orthorhombic AlGa$_2$N$_3$ (space group #36), germanium on the aluminum site (Ge$_{\mathrm{Al}}$), on 1 of 4 sublattice sites / PBEsol / substitution energy E$_{sub}$ 4.2 eV
sinoite (Si$_2$N$_2$O), arsenic on the oxygen site (As$_{\mathrm{O}}$), on 1 of 6 sublattice sites / PBE / substitution energy E$_{sub}$ 6.7 eV
tetragonal RuCuBaAs$_2$ (space group #119), lanthanum on the barium site (La$_{\mathrm{Ba}}$), on 1 of 5 sublattice sites / PET-OMat-S (machine-learned potential) / substitution energy E$_{sub}$ -0.1 eV
triclinic TeSe$_5$ (space group #1), phosphorus on the selenium site (P$_{\mathrm{Se}}$) (site 1 of 5), on 1 of 25 sublattice sites / PET-OMAD-S (machine-learned potential) (remark: doubtful: it relaxed to a cell whose proportions differ from the given one's by over 8%) / substitution energy E$_{sub}$ 0.3 eV